DFT (r2SCAN) predicts that an extra Co atom in amorphous Al2O3 (charge +1, mean over cells' lowest sites) (remark: a learned potential made the glass) has an electrons lost by Co according to Bader charge analysis of 0.71 e and a total magnetic moment of 2 μ_B. ωB97X-D3(BJ) gives the transition state of the gas-phase abstraction Rh(acac)(cod) + OH → Rh(cyclo[CH2CH2CHCHCH2CHCHCH])(acac) + H2O (doublet path; acac: acetylacetonate, cod: 1,5-cyclooctadiene) an imaginary frequency magnitude of 1488 cm-1, a r(Rh–O) for the extra bond linking the two reactants of 2.21 Å, a MBO of the extra Rh–O bond between the two reactants of 0.56, a sum of Hirshfeld charges on the atoms of the first reactant of 0.21 e and a total spin population on the atoms of the first reactant of 0.87. HSE06-D3//r2SCAN+rVV10 gives acetylacetone (enol) adsorbed on fluorinated β-Ga2O3(010), with 2.9 terminal F and 8.7 bridging F per nm² (coverage 0.73 per nm², intact) (remark: not checked against measurements; the surface is metastable, as it has a lower form) an energy of adsorption, negative when adsorption is favorable of -1.89 eV. rev-vdW-DF2 gives CH3CH(CH3)NC(CH3)NC(CH2)CH3* → CH3CH(CH2)NC(CH3)NC(CH2)CH3* + H* on Cu(111) (remark: not checked against measurements) an energy change of the surface reaction, each species adsorbed on its own of 0.71 eV. r2SCAN with semicore states gives a Zn atom (bonded to 4 O at 1.91 to 2.20 Å) in underdense amorphous InGaZnO4 of density 5.53 g/cm³ (defect-free, quenched sample 4) (remark: such values missed their lab check; a learned potential made the glass) a ⁶⁷Zn NQCC (C_Q) of -39.1 MHz. B2GP-PLYP-D3(BJ)//ωB97X-D3(BJ) predicts that dissociative electron attachment to gas-phase H2Se yielding H⁻ and SeH (remark: not checked against measurements) has a thermodynamic threshold (T = 0 K) of 2.69 eV. optB88-vdW//r2SCAN+rVV10 predicts that the reaction O-H* + MoO2Cl2 → O-MoO2Cl* + HCl at a full inhibitor layer of 2,2,6,6-tetramethyl-3,5-heptanedione (enol) (bound by Hthd + OH* → C11H19O2* + H2O; 1.8 per nm²), less one molecule per cell, on amorphous Al2O3 with 7.2 OH per nm² (1.11 nm² cell) (remark: not checked against measurements; one patch of a glass that a learned potential made; the slab has a lower form) has a TS energy relative to separated reactants of -1.04 eV, a transition-state energy relative to the adsorbed state of 0.67 eV, a reaction energy before product desorption, relative to the separated reactants of -1.41 eV and a reaction energy to the fully separated products, referenced to the separated reactants of -0.94 eV. r2SCAN-D4//ωB97X-D3(BJ) gives the electron-induced loss of a singly charged hydrogen cation from gas-phase SiHF2 leaving neutral SiF2 and 2 free electrons (remark: not checked against measurements) a thermodynamic threshold (T = 0 K) of 15.60 eV.